## Sc$_{2}$SbS [R$\bar{3}$m, rhombohedral]
r2SCAN+rVV10 results
calculated band gap: 0.00 eV

## Sn$_{5}$V$_{3}$O$_{12}$F [P6$_{3}$/m, hexagonal]
HSE06 hybrid DFT results
calculated band gap: 3.18 eV

## TiCo$_{4}$Ga$_{3}$ [Im$\bar{3}$m, cubic]
r2SCAN meta-GGA results
calculated band gap: 0.00 eV

## NbNi$_{4}$Rh [F$\bar{4}$3m, cubic]
r2SCAN meta-GGA results
calculated band gap: 0.00 eV

## Ba$_{3}$SrSnO$_{6}$ [R$\bar{3}$c, rhombohedral]
HSE06 hybrid DFT results
calculated band gap: 4.61 eV

## pyroxene-type BiGaO$_{3}$
HSE06+D3 results
calculated band gap: 3.13 eV

## Ba15PbZr4Ti12O48 [R3m]
HSE06 hybrid DFT results
calculated band gap: 4.28 eV

## MgCrO$_{4}$ (magnesium chromate) [Cmcm, orthorhombic]
DD-r2SCANH results
calculated band gap: 5.09 eV